Calculated properties

formula; symmetry; theory; resistivity times mean free path along worst axis [×10⁻¹⁶ Ω m²]
Sr₂CaZn₃Sn₄; P-4m2; r2SCAN; 469